First-principles data

amorphous Si₃₆N₂₂C₂₈H₅₄ (SiCN:H, [H] = 39 at.%), one H2 molecule by transition-state theory on rev-vdW-DF2 on r2SCAN+rVV10 geometries (remark: not checked against measurements; the glass is a bond-switching model; uncertain by an order of magnitude or more; a real film may be far more permeable; in some cells what the saddle joins is unconfirmed, or the top is approximate, as no saddle converged) → log₁₀[P/(mol m⁻¹ s⁻¹ Pa⁻¹)] for the dilute gas at 25 °C, 5-cell median -16.5, log₁₀[P/(mol m⁻¹ s⁻¹ Pa⁻¹)] for the dilute gas at 200 °C, 5-cell median -15.1, log₁₀[P/(mol m⁻¹ s⁻¹ Pa⁻¹)] for the dilute gas at 400 °C, 5-cell median -14.3
amorphous SiO2, one HCl molecule, at one cell's bottleneck, in a ring of 8 Si and 8 O atoms, centred 2.03 Å from the nearest atom of the undisturbed glass, closest contact H to O 1.91 Å by transition-state theory on r2SCAN+rVV10 (remark: not checked against measurements; a learned potential made the glass; may hold only below about 10^5 Pa; uncertain by an order of magnitude or more; a real film may be far more permeable) → decimal logarithm of the permeability P (mol m⁻¹ s⁻¹ Pa⁻¹) of that simulation cell in the dilute-gas limit at 25 °C -36.7
borophosphosilicate glass with a 3:2:14 molar ratio of boron to phosphorus to silicon (model composition Si₂₈B₆P₄O₇₅), one N2 molecule, bottleneck of a single cell, ring of 9 Si + 2 B + 11 O, center 1.99 Å from nearest unperturbed host atom, min. contact N–B 2.56 Å by transition-state theory on r2SCAN+rVV10 (remark: not checked against measurements; the glass is a bond-switching model; uncertain by an order of magnitude or more; a real film may be far more permeable) → decimal logarithm of the permeability P (mol m⁻¹ s⁻¹ Pa⁻¹) of that simulation cell in the dilute-gas limit at 25 °C -31.4, decimal logarithm of the permeability P (mol m⁻¹ s⁻¹ Pa⁻¹) of that simulation cell in the dilute-gas limit at 200 °C -25.3, decimal logarithm of the permeability P (mol m⁻¹ s⁻¹ Pa⁻¹) of that simulation cell in the dilute-gas limit at 400 °C -22.1, decimal logarithm of the permeability P (mol m⁻¹ s⁻¹ Pa⁻¹) of that simulation cell in the dilute-gas limit at 900 °C -18.8
low-k organosilicate glass (SiCOH) with a 2:3 CH3:Si ratio (Si₂₇C₁₈O₄₅H₅₄ supercell), one HCl molecule, in the limiting constriction of one cell, whose centre lies 1.82 Å from the nearest atom of the undistorted network, shortest contact 2.24 Å for H···H by transition-state theory on r2SCAN+rVV10 (remark: not checked against measurements; the glass is a bond-switching model; may hold only below about 10^5 Pa; a lower path may be missing; uncertain by an order of magnitude or more; a real film may be far more permeable) → decimal logarithm of the permeability P (mol m⁻¹ s⁻¹ Pa⁻¹) of that simulation cell in the dilute-gas limit at 25 °C -15.9
H-free amorphous silicon oxycarbide with 9 at.% C (Si₄₂C₁₀O₆₄ model), one H2O molecule, at one supercell's bottleneck, ringed by 7 Si and 7 O atoms and centred 2.28 Å from the nearest atom of the empty host, with a closest H–O contact of 1.88 Å by transition-state theory on r2SCAN+rVV10 (remark: not checked against measurements; the glass is a bond-switching model; may hold only below about 10^1 Pa; for the intact gas, which may also react with the glass; uncertain by an order of magnitude or more; a real film may be far more permeable) → decimal logarithm of the permeability P (mol m⁻¹ s⁻¹ Pa⁻¹) of that simulation cell in the dilute-gas limit at 25 °C -18.5
a-Si:H (10% H, H₁₂Si₁₀₈ cell), one HF molecule, at the bottleneck of one cell, 16-membered Si ring, centered 1.39 Å from the nearest atom of the unperturbed glass, shortest contact H–H 1.22 Å by transition-state theory on r2SCAN+rVV10 (remark: not checked against measurements; a learned potential made the glass; for the intact gas, which may also react with the glass; uncertain by an order of magnitude or more; a real film may be far more permeable) → decimal logarithm of the permeability P (mol m⁻¹ s⁻¹ Pa⁻¹) of that simulation cell in the dilute-gas limit at 25 °C -27.8, decimal logarithm of the permeability P (mol m⁻¹ s⁻¹ Pa⁻¹) of that simulation cell in the dilute-gas limit at 200 °C -23.1, decimal logarithm of the permeability P (mol m⁻¹ s⁻¹ Pa⁻¹) of that simulation cell in the dilute-gas limit at 400 °C -20.7
OSG (SiCOH) with a Si-CH₂-Si to Si-O-Si ratio of 1:3 (Si₃₂C₁₆O₄₈H₃₂ cell), one Ar atom, at the diffusion bottleneck of one supercell, ring containing 11 Si, 3 C and 8 O, centred 0.89 Å from the nearest atom of the undistorted network, closest approach Ar···H 2.37 Å by transition-state theory on r2SCAN+rVV10 (remark: not checked against measurements; the glass is a bond-switching model; may hold only below about 10^5 Pa; uncertain by an order of magnitude or more; a real film may be far more permeable) → decimal logarithm of the permeability P (mol m⁻¹ s⁻¹ Pa⁻¹) of that simulation cell in the dilute-gas limit at 25 °C -33.4
SiOCN (amorphous, 11 at% H, model formula Si₄₀O₄₀N₁₈C₁₀H₁₄), one Cl2 molecule by transition-state theory on PBE0-D3(BJ) on r2SCAN+rVV10 geometries (remark: not checked against measurements; the glass is a bond-switching model; for the intact gas, which may also react with the glass; may be too low, as a cell with no path isn't counted; uncertain by an order of magnitude or more; a real film may be far more permeable) → log₁₀[P/(mol m⁻¹ s⁻¹ Pa⁻¹)] for the dilute gas at 200 °C, 2-cell median -20.8, log₁₀[P/(mol m⁻¹ s⁻¹ Pa⁻¹)] for the dilute gas at 400 °C, 2-cell median -19.3
Si₃₀B₈O₇₂ glass (a borosilicate with cation ratio B:Si = 4:15), one H2 molecule, passing through a ring of 8 Si, 2 B and 10 O at one periodic cell's bottleneck, centred 2.05 Å from the nearest atom of the undisturbed structure, closest contact 2.27 Å between H of the gas and O of the glass by transition-state theory on r2SCAN+rVV10 (remark: not checked against measurements; the glass is a bond-switching model; uncertain by an order of magnitude or more; a real film may be far more permeable) → decimal logarithm of the permeability P (mol m⁻¹ s⁻¹ Pa⁻¹) of that simulation cell in the dilute-gas limit at 25 °C -21.6, decimal logarithm of the permeability P (mol m⁻¹ s⁻¹ Pa⁻¹) of that simulation cell in the dilute-gas limit at 200 °C -18.4, decimal logarithm of the permeability P (mol m⁻¹ s⁻¹ Pa⁻¹) of that simulation cell in the dilute-gas limit at 400 °C -16.7, decimal logarithm of the permeability P (mol m⁻¹ s⁻¹ Pa⁻¹) of that simulation cell in the dilute-gas limit at 900 °C -14.9
hydrogenated amorphous silicon carbide (SiC:H) with 42% H (modelled as Si40C44H60), one Ne atom, at one cell's bottleneck, in a ring of 12 Si and 12 C atoms, centred 1.52 Å from the nearest atom of the undisturbed glass, closest contact Ne to H 1.95 Å by transition-state theory on r2SCAN+rVV10 (remark: not checked against measurements; the glass is a bond-switching model; uncertain by an order of magnitude or more; a real film may be far more permeable) → decimal logarithm of the permeability P (mol m⁻¹ s⁻¹ Pa⁻¹) of that simulation cell in the dilute-gas limit at 25 °C -30.9, decimal logarithm of the permeability P (mol m⁻¹ s⁻¹ Pa⁻¹) of that simulation cell in the dilute-gas limit at 200 °C -24.7, decimal logarithm of the permeability P (mol m⁻¹ s⁻¹ Pa⁻¹) of that simulation cell in the dilute-gas limit at 400 °C -21.5
phosphosilicate glass with one P to eight Si (modelled as Si32P4O74), one H2 molecule, at one cell's bottleneck, in a ring of 9 Si, 1 P and 10 O atoms, centred 2.29 Å from the nearest atom of the undisturbed glass, closest contact H to O 2.24 Å by transition-state theory on r2SCAN+rVV10 (remark: not checked against measurements; the glass is a bond-switching model; uncertain by an order of magnitude or more; a real film may be far more permeable) → decimal logarithm of the permeability P (mol m⁻¹ s⁻¹ Pa⁻¹) of that simulation cell in the dilute-gas limit at 25 °C -19.2, decimal logarithm of the permeability P (mol m⁻¹ s⁻¹ Pa⁻¹) of that simulation cell in the dilute-gas limit at 200 °C -17.0, decimal logarithm of the permeability P (mol m⁻¹ s⁻¹ Pa⁻¹) of that simulation cell in the dilute-gas limit at 400 °C -15.8, decimal logarithm of the permeability P (mol m⁻¹ s⁻¹ Pa⁻¹) of that simulation cell in the dilute-gas limit at 900 °C -14.6
amorphous Si4O5N2, one HCl molecule by transition-state theory on rev-vdW-DF2 on r2SCAN+rVV10 geometries (remark: not checked against measurements; a learned potential made the glass; for the intact gas, which may also react with the glass; uncertain by an order of magnitude or more; a real film may be far more permeable; in some cells a lower path may be missing, or the top is approximate, as no saddle converged) → log₁₀[P/(mol m⁻¹ s⁻¹ Pa⁻¹)] for the dilute gas at 25 °C, 5-cell median -62.3, log₁₀[P/(mol m⁻¹ s⁻¹ Pa⁻¹)] for the dilute gas at 200 °C, 5-cell median -45.1, log₁₀[P/(mol m⁻¹ s⁻¹ Pa⁻¹)] for the dilute gas at 400 °C, 5-cell median -36.4, log₁₀[P/(mol m⁻¹ s⁻¹ Pa⁻¹)] for the dilute gas at 900 °C, 5-cell median -27.5
a-C:H with a hydrogen content of 36 at.% (simulation cell C₉₆H₅₄), one CO2 molecule by transition-state theory on r2SCAN+rVV10 (remark: not checked against measurements; the glass is a bond-switching model; for the intact gas, which may also react with the glass; uncertain by an order of magnitude or more; a real film may be far more permeable) → log₁₀[P/(mol m⁻¹ s⁻¹ Pa⁻¹)] for the dilute gas at 200 °C, 5-cell median -36.3, log₁₀[P/(mol m⁻¹ s⁻¹ Pa⁻¹)] for the dilute gas at 400 °C, 5-cell median -30.3
amorphous SiBCN with 8% H (modelled as Si28B24N54C8H10), one Ar atom, at one cell's bottleneck, in a ring of 8 Si, 3 B and 11 N atoms, centred 1.98 Å from the nearest atom of the undisturbed glass, closest contact Ar to H 2.27 Å by transition-state theory on r2SCAN+rVV10 (remark: not checked against measurements; the glass is a bond-switching model; may hold only below about 10^5 Pa; uncertain by an order of magnitude or more; a real film may be far more permeable) → decimal logarithm of the permeability P (mol m⁻¹ s⁻¹ Pa⁻¹) of that simulation cell in the dilute-gas limit at 25 °C -40.2
amorphous carbon-doped silicon oxide (SiCOH) with a methyl/Si molar ratio of unity (represented by Si₂₂C₂₂O₃₃H₆₆), one HF molecule by transition-state theory on rev-vdW-DF2 on r2SCAN+rVV10 geometries (remark: not checked against measurements; the glass is a bond-switching model; uncertain by an order of magnitude or more; a real film may be far more permeable; in some cells a lower path may be missing, or one of the path's saddles is unconfirmed, so the barrier may be too low, or the top is approximate, as no saddle converged) → log₁₀[P/(mol m⁻¹ s⁻¹ Pa⁻¹)] for the dilute gas at 200 °C, 5-cell median -14.5, log₁₀[P/(mol m⁻¹ s⁻¹ Pa⁻¹)] for the dilute gas at 400 °C, 5-cell median -14.4
amorphous-phase InGaZnO₄, one H2 molecule, at one cell's bottleneck, in a ring of 1 Ga, 1 In, 2 Zn and 4 O atoms, centred 2 Å from the nearest atom of the undisturbed glass, closest contact H to Zn 1.97 Å by transition-state theory on r2SCAN+rVV10 (remark: not checked against measurements; a learned potential made the glass; bonds of the glass change; for the intact gas, which may also react with the glass; uncertain by an order of magnitude or more; a real film may be far more permeable) → decimal logarithm of the permeability P (mol m⁻¹ s⁻¹ Pa⁻¹) of that simulation cell in the dilute-gas limit at 25 °C -42.2, decimal logarithm of the permeability P (mol m⁻¹ s⁻¹ Pa⁻¹) of that simulation cell in the dilute-gas limit at 200 °C -31.6, decimal logarithm of the permeability P (mol m⁻¹ s⁻¹ Pa⁻¹) of that simulation cell in the dilute-gas limit at 400 °C -26.3
amorphous SiO2 with one OH group to six Si (modelled as Si36O75H6), one H2 molecule by transition-state theory on PBE0-D3(BJ) on r2SCAN+rVV10 geometries (remark: not checked against measurements; the glass is a bond-switching model; uncertain by an order of magnitude or more; a real film may be far more permeable) → log₁₀[P/(mol m⁻¹ s⁻¹ Pa⁻¹)] for the dilute gas at 25 °C, 5-cell median -19.8, log₁₀[P/(mol m⁻¹ s⁻¹ Pa⁻¹)] for the dilute gas at 200 °C, 5-cell median -17.4, log₁₀[P/(mol m⁻¹ s⁻¹ Pa⁻¹)] for the dilute gas at 400 °C, 5-cell median -16.2
amorphous-phase TiO₂, one H2O molecule by transition-state theory on PBE0-D3(BJ) on r2SCAN+rVV10 geometries (remark: not checked against measurements; a learned potential made the glass; for the intact gas, which may also react with the glass; uncertain by an order of magnitude or more; a real film may be far more permeable; in some cells the gas reacts beyond the saddle, or a lower path may be missing, or the gas only turns or shifts at the saddle) → log₁₀[P/(mol m⁻¹ s⁻¹ Pa⁻¹)] for the dilute gas at 200 °C, 5-cell median -33.0, log₁₀[P/(mol m⁻¹ s⁻¹ Pa⁻¹)] for the dilute gas at 400 °C, 5-cell median -28.1
amorphous-phase Si₃N₄, one Ne atom, at one supercell's bottleneck, ringed by 6 Si and 6 N atoms and centred 1.69 Å from the nearest atom of the empty host, with a closest Ne–N contact of 2.15 Å by transition-state theory on r2SCAN+rVV10 (remark: not checked against measurements; a learned potential made the glass; bonds of the glass change; the top is approximate, as no saddle converged; uncertain by an order of magnitude or more; a real film may be far more permeable) → decimal logarithm of the permeability P (mol m⁻¹ s⁻¹ Pa⁻¹) of that simulation cell in the dilute-gas limit at 25 °C -89.4, decimal logarithm of the permeability P (mol m⁻¹ s⁻¹ Pa⁻¹) of that simulation cell in the dilute-gas limit at 200 °C -61.5, decimal logarithm of the permeability P (mol m⁻¹ s⁻¹ Pa⁻¹) of that simulation cell in the dilute-gas limit at 400 °C -47.3, decimal logarithm of the permeability P (mol m⁻¹ s⁻¹ Pa⁻¹) of that simulation cell in the dilute-gas limit at 900 °C -33.0
fluorosilicate glass (SiOF) with 7 atomic percent fluorine (model composition Si₃₆F₈O₆₈), one N2 molecule by transition-state theory on rev-vdW-DF2 on r2SCAN+rVV10 geometries (remark: not checked against measurements; the glass is a bond-switching model; uncertain by an order of magnitude or more; a real film may be far more permeable) → log₁₀[P/(mol m⁻¹ s⁻¹ Pa⁻¹)] for the dilute gas at 25 °C, 5-cell median -26.1, log₁₀[P/(mol m⁻¹ s⁻¹ Pa⁻¹)] for the dilute gas at 200 °C, 5-cell median -21.9, log₁₀[P/(mol m⁻¹ s⁻¹ Pa⁻¹)] for the dilute gas at 400 °C, 5-cell median -19.7, log₁₀[P/(mol m⁻¹ s⁻¹ Pa⁻¹)] for the dilute gas at 900 °C, 5-cell median -17.4
organosilicate glass (SiCOH) with one methyl group to three Si (modelled as Si30C10O55H30), one HF molecule by transition-state theory on PBE0-D3(BJ) on r2SCAN+rVV10 geometries (remark: not checked against measurements; the glass is a bond-switching model; may hold only below about 10^3 Pa; uncertain by an order of magnitude or more; a real film may be far more permeable; in some cells a lower path may be missing, or the gas only turns or shifts at the saddle) → log₁₀[P/(mol m⁻¹ s⁻¹ Pa⁻¹)] for the dilute gas at 25 °C, 5-cell median -12.4
amorphous-phase HfSiO₄, one Ne atom by transition-state theory on r2SCAN+rVV10 (remark: not checked against measurements; a learned potential made the glass; uncertain by an order of magnitude or more; a real film may be far more permeable; in some cells the top is approximate, as no saddle converged) → log₁₀[P/(mol m⁻¹ s⁻¹ Pa⁻¹)] for the dilute gas at 25 °C, 5-cell median -27.0, log₁₀[P/(mol m⁻¹ s⁻¹ Pa⁻¹)] for the dilute gas at 200 °C, 5-cell median -22.2, log₁₀[P/(mol m⁻¹ s⁻¹ Pa⁻¹)] for the dilute gas at 400 °C, 5-cell median -19.7, log₁₀[P/(mol m⁻¹ s⁻¹ Pa⁻¹)] for the dilute gas at 900 °C, 5-cell median -17.2
amorphous-phase Al₂SiO₅, one Ar atom by transition-state theory on PBE0-D3(BJ) on r2SCAN+rVV10 geometries (remark: not checked against measurements; a learned potential made the glass; uncertain by an order of magnitude or more; a real film may be far more permeable) → log₁₀[P/(mol m⁻¹ s⁻¹ Pa⁻¹)] for the dilute gas at 25 °C, 5-cell median -63.6, log₁₀[P/(mol m⁻¹ s⁻¹ Pa⁻¹)] for the dilute gas at 200 °C, 5-cell median -45.4, log₁₀[P/(mol m⁻¹ s⁻¹ Pa⁻¹)] for the dilute gas at 400 °C, 5-cell median -36.2, log₁₀[P/(mol m⁻¹ s⁻¹ Pa⁻¹)] for the dilute gas at 900 °C, 5-cell median -26.9
Si₄₀O₇₀ model of amorphous SiOₓ with x = 1.75, one Ar atom, at one supercell's bottleneck, ringed by 7 Si and 6 O atoms and centred 2.17 Å from the nearest atom of the empty host, with a closest Ar–O contact of 2.62 Å by transition-state theory on r2SCAN+rVV10 (remark: not checked against measurements; the glass is a bond-switching model; uncertain by an order of magnitude or more; a real film may be far more permeable) → decimal logarithm of the permeability P (mol m⁻¹ s⁻¹ Pa⁻¹) of that simulation cell in the dilute-gas limit at 200 °C -29.4, decimal logarithm of the permeability P (mol m⁻¹ s⁻¹ Pa⁻¹) of that simulation cell in the dilute-gas limit at 400 °C -24.9, decimal logarithm of the permeability P (mol m⁻¹ s⁻¹ Pa⁻¹) of that simulation cell in the dilute-gas limit at 900 °C -20.3
hydrogenated amorphous silicon carbonitride (SiCN:H) with 21% H (modelled as Si46N32C26H28), one NH3 molecule, at one cell's bottleneck, in a ring of 7 Si, 5 C and 2 N atoms, centred 1.05 Å from the nearest atom of the undisturbed glass, closest contact H to H 1.61 Å by transition-state theory on r2SCAN+rVV10 (remark: not checked against measurements; the glass is a bond-switching model; may hold only below about 10^0 Pa; for the intact gas, which may also react with the glass; one of the path's saddles is unconfirmed, so the barrier may be too low; a lower path may be missing; uncertain by an order of magnitude or more; a real film may be far more permeable) → decimal logarithm of the permeability P (mol m⁻¹ s⁻¹ Pa⁻¹) of that simulation cell in the dilute-gas limit at 25 °C -60.6
threefold-coordinated (sp²) amorphous BN, one NH3 molecule by transition-state theory on r2SCAN+rVV10 (remark: not checked against measurements; the glass is a bond-switching model; for the intact gas, which may also react with the glass; uncertain by an order of magnitude or more; a real film may be far more permeable; in some cells a lower path may be missing, or the barrier is only a lower bound for its path, or one of the path's saddles is unconfirmed, so the barrier may be too low) → log₁₀[P/(mol m⁻¹ s⁻¹ Pa⁻¹)] for the dilute gas at 200 °C, 5-cell median -42.8, log₁₀[P/(mol m⁻¹ s⁻¹ Pa⁻¹)] for the dilute gas at 400 °C, 5-cell median -34.8
Si-rich hydrogenated amorphous silicon nitride (a-SiN:H, 13 at.% H, Si₅₂N₅₆H₁₆ supercell), one H2O molecule by transition-state theory on r2SCAN+rVV10 (remark: not checked against measurements; the glass is a bond-switching model; may hold only below about 10^4 Pa; for the intact gas, which may also react with the glass; may be too low, as a cell with no path isn't counted; uncertain by an order of magnitude or more; a real film may be far more permeable) → log10 of the permeability in mol/(m s Pa) (dilute gas, 25 °C, median from one cell) -88.0
Si₄₄O₆₆ model of amorphous SiOₓ with x = 1.5, one H2O molecule, at one supercell's bottleneck, ringed by 7 Si and 6 O atoms and centred 1.92 Å from the nearest atom of the empty host, with a closest H–O contact of 1.60 Å by transition-state theory on r2SCAN+rVV10 (remark: not checked against measurements; the glass is a bond-switching model; uncertain by an order of magnitude or more; a real film may be far more permeable) → decimal logarithm of the permeability P (mol m⁻¹ s⁻¹ Pa⁻¹) of that simulation cell in the dilute-gas limit at 200 °C -19.2, decimal logarithm of the permeability P (mol m⁻¹ s⁻¹ Pa⁻¹) of that simulation cell in the dilute-gas limit at 400 °C -18.2, decimal logarithm of the permeability P (mol m⁻¹ s⁻¹ Pa⁻¹) of that simulation cell in the dilute-gas limit at 900 °C -17.1
amorphous-phase Al₂O₃, one Ne atom, bottleneck site of one supercell, within a ring formed by 5 Al and 5 O atoms, centred 1.82 Å from the closest atom of the undistorted network, shortest contact Ne···Al = 2.01 Å by transition-state theory on r2SCAN+rVV10 (remark: not checked against measurements; a learned potential made the glass; uncertain by an order of magnitude or more; a real film may be far more permeable) → decimal logarithm of the permeability P (mol m⁻¹ s⁻¹ Pa⁻¹) of that simulation cell in the dilute-gas limit at 25 °C -58.2, decimal logarithm of the permeability P (mol m⁻¹ s⁻¹ Pa⁻¹) of that simulation cell in the dilute-gas limit at 200 °C -41.9, decimal logarithm of the permeability P (mol m⁻¹ s⁻¹ Pa⁻¹) of that simulation cell in the dilute-gas limit at 400 °C -33.7